DFT (r2SCAN) run on In-Ga-Zn oxide (amorphous, 2:3:1 metal atomic ratio), Ga atom (neighbours O at 1.89, 1.92, 1.96 and 2.01 Å; H at 1.67 Å; nearest metal In at 3.13 Å; 1.67 Å from the defect) at interstitial H (charge -1; as H on metal; nearest metals Ga at 1.7 Å, In at 1.9 Å, Ga at 2.8 Å, Ga at 3.0 Å and Ga at 3.0 Å) (remark: such values missed their lab check; a learned potential made the glass; usually not the lowest form at this charge) finished: quadrupole coupling C_Q of ⁷¹Ga = -21.4 MHz, field-gradient asymmetry η = 0.36
DFT (r2SCAN) run on amorphous Ga-Zn oxide (Ga:Zn = 1:1), Ga atom (bonded to 4 O at 1.81 to 1.93 Å), defect-free, quenched sample 8 (remark: such values missed their lab check; a learned potential made the glass; the sign means little, as η is near 1) finished: quadrupole coupling C_Q of ⁷¹Ga = 12.6 MHz, field-gradient asymmetry η = 0.94
DFT (r2SCAN) run on a-InGaZnO4 cooled at a rate of 3 × 10¹² K/s, Ga atom (bonded to 4 O; 3.95 Å from the defect) at an O vacancy with one H 2.4 Å away (charge -1; as H on metal; the missing O was bonded to 2 Ga and 1 Zn; the metals nearest to the vacant site are Zn at 1.4 Å, Ga at 1.4 Å, Ga at 2.0 Å, Zn at 3.4 Å and Zn at 3.7 Å) (remark: such values missed their lab check; a learned potential made the glass; it may ionize in a larger cell; metals trap two of the electrons, and in HSE06 such forms are almost never as stable as charge +1) finished: quadrupole coupling C_Q of ⁷¹Ga = -8.9 MHz, field-gradient asymmetry η = 0.37
LAK on r2SCAN geometries run on In-Ga-Zn oxide (amorphous, 1:2:1 metal atomic ratio), Ga atom (with a share of the trapped electrons; neighbours O at 1.85, 1.87 and 1.87 Å; nearest metal Zn at 2.48 Å; 1.28 Å from the defect) at an O vacancy (charge 0; the missing O was bonded to 2 Ga and 2 Zn; nearest metals Ga at 1.3 Å, Zn at 1.8 Å, Zn at 2.0 Å, Ga at 2.4 Å and Ga at 3.2 Å) (remark: such values missed their lab check; a learned potential made the glass; includes a lasting rearrangement of the glass) finished: quadrupole coupling C_Q of ⁷¹Ga = 13.9 MHz, field-gradient asymmetry η = 0.45
DFT (r2SCAN) run on amorphous In-Ga oxide (In:Ga = 1:2), Ga atom (bonded to 5 O at 1.85 to 2.04 Å), defect-free, quenched sample 8 (remark: such values missed their lab check; a learned potential made the glass) finished: quadrupole coupling C_Q of ⁷¹Ga = -12.4 MHz, field-gradient asymmetry η = 0.47
HSE06 on r2SCAN geometries run on In-Ga-Zn oxide (amorphous, 2:1:3 metal atomic ratio), Ga atom (bonded to 4 O at 1.82 to 1.90 Å), defect-free, quenched sample 6 (remark: such values missed their lab check; a learned potential made the glass) finished: quadrupole coupling C_Q of ⁷¹Ga = 21.2 MHz
LAK on r2SCAN geometries run on amorphous gallium zinc oxide with an atomic Ga:Zn ratio of 2:1, Ga atom (bonded to 5 O; to 4 O without the defect; 3.95 Å from the defect) at an O vacancy (charge +2; the missing O was bonded to 2 Ga and 1 Zn; nearest metals Zn at 2.2 Å, Ga at 2.9 Å, Ga at 3.4 Å, Ga at 3.4 Å and Zn at 3.4 Å) (remark: such values missed their lab check; a learned potential made the glass; includes a lasting rearrangement of the glass) finished: quadrupole coupling C_Q of ⁷¹Ga = -16.4 MHz
LAK on r2SCAN geometries run on amorphous In-Ga oxide (In:Ga = 1:5), Ga atom (bonded to 4 O; 2.61 Å from the defect) at an O vacancy holding one H (charge -1; as H on metal; the missing O was bonded to 1 In and 2 Ga; nearest metals Ga at 1.7 Å, In at 1.8 Å, Ga at 2.2 Å, Ga at 3.2 Å and Ga at 3.3 Å) (remark: such values missed their lab check; a learned potential made the glass; metals trap two of the electrons, and in HSE06 such forms are almost never as stable as charge +1; the sign means little, as η is near 1) finished: quadrupole coupling C_Q of ⁷¹Ga = -11.0 MHz